Computed values

According to HSE06, the (010) surface of LaNiO3 (space group C2/c) (8.2 Å film) (remark: doubtful) has a computed band gap of 0.35 eV. As measured, bulk LaNiO3 (phase not stated) has a band gap of 0 eV (metallic, no gap). According to HSE06, a neutral N interstitial in ZrPd2Si2 (space group I4/mmm) (25-atom cell, from the pure elements) (remark: doubtful: it includes the strain energy of another functional's geometry) has a formation energy of 0.61 eV. According to TASK, TaNbSn (space group I4mm) has a density of states within about 0.2 eV of the Fermi level of 0.360 states/eV per atom and a mean Fermi velocity of 5.294 10⁵ m/s. According to WC, a neutral vacancy on the Sc sublattice (site 4 of 4) in Sc4InAl2N7 (space group Cm) (42-atom supercell) has a largest spin moment on one atom of 0.362 μB.